According to PBEsol, In3BP4 [Imm2] has a density of states within about 0.2 eV of the Fermi energy of 0.096 states/eV per atom.
At the BLYP level, Y4PdGa3 [Imm2, orthorhombic] shows a density of states within about 0.2 eV of the Fermi energy of 0.793 states/eV per atom.
According to LAK, Al2B3N3Sb2 [R3m, rhombohedral] has a density of states within about 0.2 eV of the Fermi energy of 0.202 states/eV per atom.
According to LDA+U, Ti4GaC2O [P-6m2, hexagonal] has a density of states within about 0.2 eV of the Fermi energy of 0.365 states/eV per atom.